{"compound": "Ir(CH₂CHCH₂)(CO)₃* → Ir(CO)₃* + CH₂CHCH₂* on Ir(100)", "method": "rev-vdW-DF2", "remark": "this method missed its lab check; it probably has a faster way to split", "activation barrier from the adsorbed reactant [eV]": 0.39, "energy of the transition state relative to the gas-phase reactant [eV]": -4.72}
{"compound": "the reaction Si2H6* → 2 SiH3* on Mo(321) precovered with 7.2 Cl per nm²", "system": "1.11 nm² cell", "method": "rev-vdW-DF2", "remark": "this method missed its lab check on clean surfaces' barriers; the layer rearranges into a higher form than its reference, and a lower one may exist; an adsorbed state may be short-lived; it may split as it lands; only an estimate, as no saddle converged", "activation barrier from the adsorbed reactant [eV]": 0.28}
{"compound": "*CH₂CCH(CH₂)O → *CH₂CH(O)CCH + *H over Rh(100)", "method": "rev-vdW-DF2", "remark": "this method missed its lab check", "activation barrier from the adsorbed reactant [eV]": 0.28}
{"compound": "HCHO* → CH₂* + O* step on the (0001) facet of Ru precovered with 0.6 p-cymene per nm²", "system": "1.59 nm² cell, cymene: p-cymene", "method": "optB88-vdW//rev-vdW-DF2", "remark": "the same calculation in rev-vdW-DF2 missed its lab check on clean surfaces' barriers", "activation barrier from the adsorbed reactant [eV]": 0.92, "reverse activation barrier from the separately adsorbed products [eV]": 1.94}
{"compound": "the reaction SiHN(CH3)2* → SiN(CH3)2* + H* on Ni/Si-terminated NiSi(010) (axes b < a < c)", "method": "r²SCAN+rVV10//rev-vdW-DF2", "remark": "the same calculation in rev-vdW-DF2 missed its lab check", "activation barrier from the adsorbed reactant [eV]": 0.92}
{"compound": "the reaction Al(CH3CH(CH2)CH3)* → Al* + CH3CH(CH2)CH3* on Al/Cu-terminated η2-CuAl(001) (axes b < c < a)", "method": "r²SCAN+rVV10//rev-vdW-DF2", "remark": "the same calculation in rev-vdW-DF2 missed its lab check; the barrier may be too low, as DFT didn't follow the whole path", "activation barrier from the adsorbed reactant [eV]": 0.40}
{"compound": "reaction Mo(N(CH3)2)4* → Mo(CH3NCH2)(N(CH3)2)3* + H* on Si-terminated tetragonal MoSi2(112) precovered with 4.8 I per nm²", "system": "simulation cell of 1.65 nm² in the surface plane", "method": "RPBE//rev-vdW-DF2", "remark": "includes a transfer of charge that depends on the cell, and is probably overstated; the layer rearranges into a higher form than its reference, and a lower one may exist", "activation barrier from the adsorbed reactant [eV]": 2.23}
{"compound": "Ru(C₂H₅)Cl₃* → Ru(C₂H₄)Cl₃* + H* on Al/Ru-terminated RuAl(110)", "method": "rev-vdW-DF2", "remark": "this method missed its lab check", "activation barrier from the adsorbed reactant [eV]": 0.59}